La5Si in Cmmm, orthorhombic by r2SCAN+D3(BJ)-ATM -> average DOS within approximately ±0.2 eV of the Fermi level 1.207 states/eV per atom
RhTa5 in Cmmm, orthorhombic by LDA -> average DOS within approximately ±0.2 eV of the Fermi level 0.761 states/eV per atom
In2LuS2Te2 in Cm, monoclinic by HSE06 -> average DOS within approximately ±0.2 eV of the Fermi level 0.259 states/eV per atom
Au7Ga in Fm-3m, cubic by PBEsol+SOC -> average DOS within approximately ±0.2 eV of the Fermi level 0.365 states/eV per atom
MgYRhCu in F-43m by LAK -> average DOS within approximately ±0.2 eV of the Fermi level 0.610 states/eV per atom, mean Fermi velocity ⟨v_F⟩ 5.588 10⁵ m/s
AlHfInZr in P4mm, tetragonal, constrained to the HfTiInAl lattice by WC+SOC -> average DOS within approximately ±0.2 eV of the Fermi level 0.694 states/eV per atom, mean Fermi velocity ⟨v_F⟩ 4.086 10⁵ m/s
LaAgZn2Al in Imm2 by LDA -> average DOS within approximately ±0.2 eV of the Fermi level 0.683 states/eV per atom
Al3BSb4 in R3m, rhombohedral by r2SCAN+D4 -> average DOS within approximately ±0.2 eV of the Fermi level 0.031 states/eV per atom